Calculated properties

With RPBE ΔSCF on r2SCAN+rVV10 geometries, we obtain for a surface Pt atom (bonded to 9 Pt, and to O of the adsorbate; 0.1 Å above the adsorbate-free surface's top heavy atom; one of 3 alike) beside adsorbed atomic O on adsorbate-free Pt(111) (coverage 0.94 per nm²) a Pt 4f7/2 binding energy (referenced to the Fermi level, calibrated to one measured line) of 71.21 eV and a Pt 4f7/2 chemical shift referenced to the substrate's own Pt 4f7/2 line of 0.15 eV.